DFT results

Within LDA, Pd3PtAu2In6 [Immm, No. 71] is found to have an electronic DOS in a window of about ±0.4 eV centered on the Fermi energy of 0.283 states/eV per atom.
Within rVV10, aluminum monoselenide [R-3m, No. 166] is found to have a lowest zone-centre optic mode frequency (negative when imaginary) of 64.01 cm-1.
Within PBEsol, PdNi2AgIn2 [Cmmm] (remark: without LO-TO splitting) is found to have a highest optical phonon frequency at Γ of 243 cm-1.
Y3LuB4 [Cm, No. 8] was studied in PET-OMAD-S (machine-learned potential), where its S-wave velocity of the polycrystalline material equals 2.981 km/s and its Debye temperature from elastic constants equals 380.0 K.
WCu2Ni [P4/mmm, No. 123] was studied in SOGGA, where its average volume per atom equals 12.3 Å^3/atom.
Within r2SCAN, CsRbSiH6 [F-43m, No. 216] is found to have an εs of 5.9.
Ag2CdGeS4 [I-4, No. 82] was studied in r2SCAN (remark: without LO-TO splitting), where its highest optical phonon frequency at Γ equals 366 cm-1.
AuInTe4 [C2/m, No. 12] (biaxial ε∥ = -1.5%, (001) plane) was studied in r2SCAN, where its lowest zone-centre optic mode frequency (negative when imaginary) equals 32.01 cm-1.
Within PET-OMAD-S (machine-learned potential), calcium gallate [Fd-3m, No. 227] is found to have a compression modulus of 155 GPa.
In2BNP2 [Cm, No. 8] (-0.75% uniaxial deformation along [001]) was studied in r2SCAN, where its average volume per atom equals 17.1 Å^3/atom.
Hf3TiSe5Te3 [P3m1, No. 156] (2 GPa) was studied in r2SCAN+rVV10, where its lowest zone-centre optic mode frequency (negative when imaginary) equals 18.81 cm-1.
LiLa2AuO2Te2 [P-4m2, No. 115] (biaxial ε∥ = -0.75%, (001) plane) was studied in HSE06, where its average volume per atom equals 21.5 Å^3/atom.